Simulation summary

- TaWMo₂As₄ [No. 25]: SevenNet-l3i5 (machine-learned potential) energy of formation -0.23 eV per atom
- LiMg [No. 164], 4 + 4 superlattice: LAK volume 21.6 Å³ per atom
- DyLuIr₆B₄ [No. 191], 1 + 1 superlattice: GGA-PBEsol lattice constant a 5.393 Å
- BaSrO₄ [No. 123], 1 + 1 superlattice: GGA-PBEsol hole mass (harmonic mean over directions) 2.598 m_e